Calculated properties

crystal	space group	case	functional	remark	result
HgCdSi2P4	I-4	-	HSE06	-	theoretical bandgap 1.99 eV
SrCa4Si2	I4/mmm	-	r2SCAN	-	density 2.10 g/cc; E_compound − E_competing phases 17 meV per atom; cohesive energy (E_coh) 3.23 eV atom⁻¹; density of states at the Fermi energy 0.25 per eV per atom
NaPb3PmO5	Pmma	-	r2SCAN	-	cell volume per atom 21.3 Å³ per atom
NbFe6Al5	P2/m	-	r2SCAN	-	shear modulus of elasticity 77 GPa; Young's modulus (Y) 192 GPa
ordered Ba0.5Sr1.5Si	Pmn2_1	(001) surface plane	r2SCAN	-	surface formation energy 0.55 J/m2
ScHf5Nb2Mn11	Pm	double counting: fixed, bands: r2scan, kelvin: 600	r²SCAN+DMFT at 600 K with a fixed double counting	-	magnetic-ion share of the DMFT DOS at the gap edge where that share is smaller (0 if gapless or if a wide band sets the gap) 0.00 %
Y2Ni2O5	P2_1/m	-	r²SCAN+U	-	highest magnetic moment on any atom 1.65 Bohr magnetons; magnetization 0.00 T; energy by which FM order is favored over the best competing order -41 meV per magnetic atom
YCoHfN3	C2/m	-	r²SCANh	-	highest magnetic moment on any atom 0.83 Bohr magnetons; magnetization 0.00 T
Nb2MoTe4	P-1	-	r²SCAN+rVV10	-	net spin moment 0.00 μ_B/atom
Pd13Te3	Fd-3m	-	r²SCAN+DMFT at 600 K with a fixed double counting	-	magnetic-ion share of the DMFT DOS at the gap edge where that share is smaller (0 if gapless or if a wide band sets the gap) 0.00 %
Mn8Cu3Ga5	P4/mmm	-	r2SCAN	-	formation energy per atom -0.17 eV atom⁻¹
Na2WTcO6	P2_1/c	-	HSE06	-	highest magnetic moment on any atom 1.60 Bohr magnetons; magnetization 0.00 T; energy by which FM order is favored over the best competing order -118 meV per magnetic atom
Fe3WO6	Ia-3	-	r²SCAN+U	-	formation energy per atom -1.66 eV atom⁻¹
CaPb(CO3)2	P2_1/c	-	r2SCAN	-	net spin moment 0.00 μ_B/atom
GaTi3N4	P3m1	-	r2SCAN	-	density 5.61 g/cc; E_compound − E_competing phases 44 meV per atom; cohesive energy (E_coh) 6.08 eV atom⁻¹; density of states at the Fermi energy 0.32 per eV per atom
Fe2AlSn	P6/mmm	-	r2SCAN	the magnetic order is undecided	highest magnetic moment on any atom 2.41 Bohr magnetons; magnetization 0.37 T; magnitude of the spin polarization at the Fermi level 30 %; energy by which FM order is favored over the best competing order -18 meV per magnetic atom
Ta4Mn5CoAl2	P-4m2	(001) surface plane	r2SCAN	-	surface formation energy 2.33 J/m2
AgNiPd3Se4	P2_1	(10-2) surface plane, spin-restricted	r2SCAN	-	surface formation energy 0.64 J/m2
MgTa2N4	Cm	-	r2SCAN	-	cell volume per atom 11.7 Å³ per atom
Fe3CrO6	Ia-3	double counting: following, kelvin: 600	PBEsol+DMFT at 600 K, paramagnetic	-	PM-state E_gap (DMFT) 2.3 eV; largest long-lived local moment along one axis in paramagnetic DMFT 4.73 Bohr magnetons; largest DMFT instantaneous on-site magnetic moment (z component) 4.75 Bohr magnetons
TiTaS6	P-1	-	r2SCAN	-	bulk modulus B 32 GPa
Ru7C	P-6m2	-	r2SCAN	-	net spin moment 0.00 μ_B/atom
tetragonal V5Si3	-	(112) surface plane	r2SCAN	-	surface formation energy 2.59 J/m2
In2Ge3N4	P-1	-	r2SCAN	-	net spin moment 0.00 μ_B/atom
CuO	C2/c	-	r²SCAN+U	-	shear modulus of elasticity 57 GPa; Young's modulus (Y) 149 GPa
Ga5BiP4	Pm	-	r²SCAN+rVV10	-	theoretical bandgap 0.00 eV
HgCdS2	I-42d	-	r²SCAN+rVV10	-	formation energy per atom -0.49 eV atom⁻¹
Ni2HfO4	P-4m2	-	r²SCAN+U	-	net spin moment 0.00 μ_B/atom
CuAl2PN4	Pc	(110) surface	r2SCAN	may be polar	surface formation energy 2.15 J/m2
Zr6CoIn2	P-62m	-	r2SCAN	-	bulk modulus B 105 GPa
Co2Au2Se5	C2/m	-	r²SCAN+rVV10	-	cell volume per atom 20.7 Å³ per atom
TcMn2Os	P4/mmm	-	r2SCAN	-	density 12.16 g/cc; cohesive energy (E_coh) 5.25 eV atom⁻¹; density of states at the Fermi energy 0.70 per eV per atom